[r2SCAN+rVV10] ordered BaTe₀.₅Se₂.₅(001) in Cm, #8, BaSe₂-terminated, with Te beneath, from the bulk band edges: electron affinity χ = 3.85 eV
[r2SCAN+rVV10] Y₃MgC₃ in Pmma, #51: layer exfoliation energy = 165.7 meV Å⁻², E_exfol/atom = 297 meV per atom, Fermi-level DOS of the isolated layer = 0.40 per eV per atom, work function of the layer = 4.04 eV, net magnetisation M of the isolated layer = 1.12 μB per formula unit
[r2SCAN meta-GGA] YNi2Al3 in P6/mmm, dilute Sc solute (remark: it replaces Y; with a chemical potential of -0.92 eV for the replaced atom): heat of solution with respect to the pure elemental solute = -0.88 eV
[HSE06 hybrid DFT] ordered Mg₀.₅Cd₀.₅Te in P3m1, #156, V_Mg: double acceptor level (1−/2−) above E_v = 0.73 eV, double acceptor level (1−/2−) below E_c = 1.50 eV
[r2SCAN with HSE06 band edges] Cu₂CdSnSe₃S in Cm, #8, F_Se, 4b site (0.14, 0.25, 0.77), under growth conditions most favorable to the defect: energy of formation for net charge +1 with the electron chemical potential at the VBM = 0.68 eV, energy of formation for net charge 0 with the electron chemical potential at the VBM = 1.41 eV, energy of formation for net charge -1 with the electron chemical potential at the VBM = 2.16 eV
[HSE06 hybrid DFT] diamond-cubic carbon, migration of the platinum interstitial, neutral charge state: migration barrier in all three dimensions = 4.65 eV
[r2SCAN with HSE06 band edges] cubic double perovskite barium yttrium tantalate, La_Ba (remark: further charges may be stable; The perfect crystal gains by a distortion that a defect or a carrier set off in another calculation, so it is probably unstable at 0 K, and these numbers are for the undistorted form): number of unpaired electrons in the +1 charge state = 0.00, number of unpaired electrons in the 0 charge state = 1
[r2SCAN+rVV10] NbTeSe in P3m1, #156: electronic density of states N(E_F) with SO coupling = 0.71 per eV per atom
[HSE06 hybrid DFT] InGaZnO4 in P2/m, Sn on In's site next to a vacancy of O, an ordered alloy: metastable triple donor level (3+/2+) above E_v = 2.36 eV, metastable triple donor level (3+/2+) below E_c = 0.62 eV, metastable double donor level (2+/1+) above E_v = 1.91 eV, metastable double donor level (2+/1+) below E_c = 1.07 eV
[r2SCAN+rVV10] Cr₂AsTe₆ in P-31m, #162: layer exfoliation energy = 31.7 meV Å⁻², E_exfol/atom = 150 meV per atom, exfoliation energy E_exf with the layer frozen at its bulk geometry = 40.9 meV Å⁻², Fermi-level DOS of the isolated layer = 0.46 per eV per atom, work function of the layer = 5.45 eV
[r2SCAN meta-GGA] La₂In(11-20) in P-6m2, #187, La₂In-terminated, with La₂In beneath: displacement of surface indium atoms away from the middle of the slab = -0.07 Å
[r2SCAN with HSE06 band edges] gurimite (barium orthovanadate), C_O, 6c site (0, 0, 0.33): number of unpaired electrons in the +4 charge state = 0.00, number of unpaired electrons in the +3 charge state = 1, number of unpaired electrons in the +2 charge state = 0.00, number of unpaired electrons in the +1 charge state = 1, number of unpaired electrons in the -1 charge state = 1, number of unpaired electrons in the -2 charge state = 0.00